Formula & Symmetry & System & Functional & Remark & E_f [eV] \\
\hline
HfZrTaS6 & P312 & neutral S monovacancy, 27-atom host supercell, chemical potentials taken from the elemental phases & rVV10 & - & 3.4 \\
trihydrogen hexacyanocobaltate & P-31m & neutral interstitial Li atom, 32-atom host supercell, chemical potentials taken from the elemental phases & HSE & doubtful: it includes the strain energy of another functional's geometry & -1.0 \\
La6Ir2PtNi & R3 & neutral interstitial H atom, 30-atom host supercell, chemical potentials taken from the elemental phases & PET-OMAD-S (machine-learned potential) & - & -1.0 \\
Ti8C4NO3 & R-3m & neutral N antisite on the C site (site 2 of 2), 32-atom host supercell, chemical potentials taken from the elemental phases & r2SCAN+D3(BJ) & doubtful: it includes the strain energy of another functional's geometry & -1.7 \\